According to B3LYP, Ga3CuP2Se2 in P-4m2 has a calculated band-gap energy of 1.84 eV.
According to LDA+U, infinite-layer NiLaO2 (-1.6% biaxial strain in the (001) plane) has a calculated band-gap energy of 0.00 eV.
According to PBEsol, BaB2SiSe6 in P1 has a calculated band-gap energy of 2.05 eV.
At the HSE06 level, VTi3C2N2 in Cmmm shows a calculated band-gap energy of 0.00 eV.
At the PBEsol level, ordered Rb0.5Cs0.5O3 in Cmmm shows a calculated band-gap energy of 0.00 eV.
At the r²SCAN+rVV10 level, TiZrHfTe5S in P1 shows a calculated band-gap energy of 0.00 eV.
According to evGW0@r²SCAN, In2Mg2CaN4 in Cm has a calculated band-gap energy of 1.57 eV.
According to LDA, MnScLi2Se4 in P2/m has a calculated band-gap energy of 0.00 eV.
According to GW (G0W0@r²SCAN), Al2InN3 in Cmc2_1 has a calculated band-gap energy of 3.72 eV.
According to revPBE0+SOC, NbTaLi2O6 in Amm2 (-0.5% biaxial strain in the (001) plane) has a calculated band-gap energy of 5.85 eV.
According to DD-r²SCANH, ThLi2Rb2O4 in C2/m has a calculated band-gap energy of 5.85 eV.
According to HSE06, ZnNaSH in R-3m has a calculated band-gap energy of 3.92 eV.